RPBE on rescaled r2SCAN geometries predicts that interstitial N paired with interstitial O in Mo [Im-3m] (108-site supercell) (remark: not checked against measurements; the interaction reaches far, so further shells and periodic images may matter) has a binding energy (of the most stable configuration found, positive if they attract) of 0.558 eV.
r2SCAN+rVV10 predicts that the ligand transfer F* + Si(CH3)4 → CH3* + SiF(CH3)3, which hands CH3 to a top Y atom (originally bonded to 3 O and 3 F) on fluorinated (111) facet of bixbyite Y2O3 carrying 3.1 F per square nanometre (1.94 nm² cell) (remark: this method missed its lab check on barriers) has an activation barrier (from the adsorbed state) of 2.85 eV, a transition-state energy (relative to the separated reactants) of 2.36 eV, a reverse barrier (from the adsorbed products) of 2.00 eV and an overall barrier (largest rise from any state to a later one, desorption included) of 2.85 eV.
HSE06 hybrid DFT gives Si on Se's site in zinc-blende ZnSe [F-43m] a distance from the Si atom to its nearest neighbour, Se (charge +4) of 2.43 Å, a displacement of the Si atom from the lattice site (charge +4) of 2.09 Å, a distance from the Si atom to its nearest neighbour, Zn (charge +2) of 2.37 Å, a displacement of the Si atom from the lattice site (charge +2) of 1.17 Å, a distance from the Si atom to its nearest neighbour, Zn (charge 0) of 2.37 Å and a displacement of the Si atom from the lattice site (charge 0) of 0.08 Å.
PBE0-D3(BJ)//ωB97X-D3(BJ) gives the gas-phase dissociative ionization e⁻ + MoCl3(PMe3) → MoCl2(PMe3) + Cl⁺ + 2 e⁻ (remark: not checked against measurements; a ground state's spin is unsure) a thermochemical threshold energy at 0 K of 16.59 eV.
HSE06 on r2SCAN+rVV10 geometries predicts that polar o-Hf0.5Zr0.5O2 with 18.8% of the cations replaced by Ga and 4.69% of the O sites left vacant as compensation (stress-free, one quasi-random Hf13Zr13Ga6O61 cell) (remark: not checked against measurements) has a theoretical band gap (counting any defect levels) of 5.33 eV.
B2GP-PLYP-D3(BJ)//ωB97X-D3(BJ) predicts that the gas-phase dissociative electron attachment e⁻ + SiCpF3 → SiCpF2⁻ (rearranged) + F (remark: not checked against measurements) has a thermochemical threshold energy at 0 K of 4.73 eV.
transition-state theory on optB88-vdW//r2SCAN+rVV10 predicts that the reaction [C4H9S]* + Hf(NMe2)4 → NMe2* + [C4H9S]Hf(NMe2)3 (Hf(NMe2)4 = tetrakis(dimethylamido)hafnium) at a full inhibitor layer of butanethiol (bound by BuSH → C4H9S* + H*; 5.1 per nm²) on bare TiSi2 (C54) (001) (1.57 nm² cell, gas at 10 Pa) (remark: not checked against measurements; from a constrained structure, not a true saddle; the final products' energy is unknown; the slab has a lower form; with estimated vibrations) has a log10 of the net rate per site in s⁻¹, ignoring competing reactions (150 °C) of -52.8, a log10 of the net rate per site in s⁻¹, ignoring competing reactions (250 °C) of -44.1 and a log10 of the net rate per site in s⁻¹, ignoring competing reactions (350 °C) of -38.1.
ωB97M-V/SMD//B3LYP-D4 with 12 explicit outer waters gives aqueous [Fe(OH)3(H2O)]⁻ (tetrahedral, quintet) a mean total intrinsic atomic orbital charge on the outer waters of -0.43 e.